Compound	Method	Remark	hop frequency per pathway in the easiest direction at 25 °C [s⁻¹]	hop frequency per pathway in the easiest direction at 100 °C [s⁻¹]	hop frequency per pathway in the easiest direction at 250 °C [s⁻¹]	hop frequency per pathway in the easiest direction at 400 °C [s⁻¹]
Re adatom on Al(111)	transition-state theory on r²SCAN+rVV10	this method missed its lab check on barriers; the adatom is metastable, as it's lower once it enters or rearranges the surface; functionals disagree on its spin; the prefactor is assumed, and may be tenfold off	1.1e+08	1.3e+09	2.2e+10	1.1e+11
a single F adatom on Rh(110)	transition-state theory on RPBE with PBEsol's prefactor	the same calculation in r2SCAN+rVV10 missed its lab check on barriers; only a scale, as the barrier is under 3 kT	4.7e+11	8.3e+11	1.6e+12	2.2e+12